DFT results

When a barium dopant on an aluminum site (BaAl) in AlN (aluminum nitride) is calculated with DFT-r2SCAN (remark: this charge state isn't settled), the Bader charge of the Ba atom in charge state +3 is 1.44 e. We ran DFT-r2SCAN on Ba on Al's site in zinc-blende AlAs (F-43m) and found that its Bader charge of the Ba atom in charge state +1 is 1.27 e, its Bader charge of the Ba atom in charge state 0 is 1.25 e and its Bader charge of the Ba atom in charge state -1 is 1.23 e. When Ba on Si's site in Si2ON2 (Cmc21) is calculated with DFT-r2SCAN, the Bader charge of the Ba atom in charge state 0 is 1.50 e, the Bader charge of the Ba atom in charge state -1 is 1.49 e and the Bader charge of the Ba atom in charge state -2 is 1.49 e. We ran r²SCAN+rVV10 on a top Ba atom (originally bonded to 7 F) carrying 1 I (the surface has 1 F fewer) on (111) BaF2 surface (1.48 nm² cell) and found that its Bader charge q of the barium atom is 1.68 e, its outward atomic displacement of Ba is 0.00 Å, its shortest Ba–surface bond length is 2.60 Å and its remaining surface coordination of the Ba atom, ligands excluded is 6. We ran DFT-r2SCAN on a barium dopant on a tantalum site (BaTa) in B-tantalum pentoxide (remark: this charge state isn't settled) and found that its Bader charge of the Ba atom in charge state +1 is 1.63 e, its Bader charge of the Ba atom in charge state 0 is 1.62 e and its Bader charge of the Ba atom in charge state -3 is 1.59 e. When Ba on In's site in zinc-blende InP (F-43m) is calculated with r²SCAN+rVV10, the Bader charge of the Ba atom in charge state +1 is 1.36 e, the Bader charge of the Ba atom in charge state 0 is 1.31 e and the Bader charge of the Ba atom in charge state -1 is 1.30 e.